the gas-phase dissociative ionization e⁻ + NbF4(NHMe) → NbF3(NHMe) + F⁺ + 2 e⁻; PBE0-D3(BJ)//ωB97X-D3(BJ) (remark: not checked against measurements); reaction threshold energy from thermochemistry at 0 K 22.67 eV
gas-phase EI fragmentation Mo(O)HCl + e⁻ → [MoHCl]⁺ (rearrangement ion) + O + 2e⁻; CCSD(T)//ωB97X-D3(BJ) (remark: not checked against measurements; a large triples correction); reaction threshold energy from thermochemistry at 0 K 14.90 eV
gas-phase dissociative ionization e⁻ + GaMe(SMe) → GaMe + SMe⁺ + 2 e⁻; B2GP-PLYP-D3(BJ)//ωB97X-D3(BJ) (remark: not checked against measurements); reaction threshold energy from thermochemistry at 0 K 10.98 eV
Cl⁻ + ClCO⁺ ion-pair channel of gas-phase COCl2 under electron impact; PBE0-D3(BJ)//ωB97X-D3(BJ) (remark: not checked against measurements); reaction threshold energy from thermochemistry at 0 K 8.22 eV
gas-phase dissociative ionization e⁻ + Mo(NtBu)Me → MoMe + NtBu⁺ (rearranged) + 2 e⁻; r2SCAN-D4//ωB97X-D3(BJ) (remark: not checked against measurements); reaction threshold energy from thermochemistry at 0 K 9.95 eV
the gas-phase dissociative ionization e⁻ + GeHBr3 → GeBr3⁺ + H + 2 e⁻; r2SCAN-D4//ωB97X-D3(BJ) (remark: not checked against measurements); reaction threshold energy from thermochemistry at 0 K 11.18 eV
gas-phase EI fragmentation pathway SeF2 + e⁻ → SeF + F⁺ + 2e⁻; B2GP-PLYP-D3(BJ)//ωB97X-D3(BJ) (remark: not checked against measurements); reaction threshold energy from thermochemistry at 0 K 20.84 eV
gas-phase dissociative electron attachment e⁻ + SiH2(SMe) → SiH(SMe) + H⁻; ωB97M-V//ωB97X-D3(BJ) (remark: not checked against measurements); reaction threshold energy from thermochemistry at 0 K 1.35 eV
Cl⁻ + CoCl(NH3)⁺ ion-pair channel of gas-phase CoCl2(NH3) under electron impact; r2SCAN-D4//ωB97X-D3(BJ) (remark: not checked against measurements); reaction threshold energy from thermochemistry at 0 K 7.58 eV
dissociative attachment process e + AsO(OH) → O + As(OH)⁻ in the gas phase; PBE0-D3(BJ)//ωB97X-D3(BJ) (remark: not checked against measurements); reaction threshold energy from thermochemistry at 0 K 4.64 eV
gas-phase dissociative electron attachment e⁻ + RhCp(OH2) → RhCp⁻ + H2O; B2GP-PLYP-D3(BJ)//ωB97X-D3(BJ) (remark: not checked against measurements); reaction threshold energy from thermochemistry at 0 K -0.05 eV
dissociative attachment process e + AlH(NCO) → H + Al(NCO)⁻ in the gas phase; PBE0-D3(BJ)//ωB97X-D3(BJ) (remark: not checked against measurements); reaction threshold energy from thermochemistry at 0 K 1.25 eV
gas-phase dissociative ionization e⁻ + Ru(C2Me2)(CO)3 → Ru(C2Me2)(CO)2⁺ (rearranged) + CO + 2 e⁻, C2Me2: 2-butyne; r2SCAN-D4//ωB97X-D3(BJ) (remark: not checked against measurements); reaction threshold energy from thermochemistry at 0 K 9.08 eV
the gas-phase dissociative ionization e⁻ + iPrNH2 → (CH3)2CNH2⁺ + H + 2 e⁻, parent molecule: isopropylamine; B2GP-PLYP-D3(BJ)//ωB97X-D3(BJ) (remark: this method's mean absolute error is over its lab check's limit); reaction threshold energy from thermochemistry at 0 K 8.96 eV
gas-phase IrH(CO)⁺ production via e⁻ + IrH(CO)2 → IrH(CO)⁺ + CO + 2e⁻; r2SCAN-D4//ωB97X-D3(BJ) (remark: not checked against measurements); reaction threshold energy from thermochemistry at 0 K 10.75 eV
gas-phase EI fragmentation pathway TaCl5(C2H4) + e⁻ → TaCl4(C2H4) + Cl⁺ + 2e⁻; PBE0-D3(BJ)//ωB97X-D3(BJ) (remark: not checked against measurements); reaction threshold energy from thermochemistry at 0 K 16.36 eV